DFT results

VRh7 (space group Fm-3m), neutral vanadium vacancy, 32-atom supercell; r2SCAN; avg. 1NN radial relaxation around the defect (+ outward, − inward) 0.027 Å; maximum host-atom displacement Δr_max 0.027 Å
Sc3PdAl3Si2 (space group P-62m); PBEsol; lowest zone-centre optic mode frequency (negative when imaginary) 142.0 1/cm